First-principles data

hybrid DFT (HSE06) gives a neutral Na monovacancy (VNa) in NaAu3ZrTe4 (space group P-43m) (relative to the pure elements, supercell of 36 atoms) (remark: doubtful: it includes the strain energy of another functional's geometry) a formation energy of 1.80 eV. PET-MAD-S 1.6+D3(BJ) (machine-learned potential) predicts that Al3GaS4F4 (space group P3m1) has a compression modulus of 38 GPa. PBEsol+DMFT gives ScNi2Ge3 (space group I4/mmm) a largest long-lived d-shell local moment in the paramagnetic state of 0.097 μB, a largest equal-time local magnetic moment of any d shell of 0.992 μB and a mass enhancement m*/m of 1.149. r²SCAN+D3(BJ)+SOC gives Se-site I (ISe) (site 2 of 2) in Zn4SSeTe2 (space group R3m) (site fraction 1/6) (remark: doubtful: it includes the strain energy of another functional's geometry) an energy of substitution of 2.02 eV.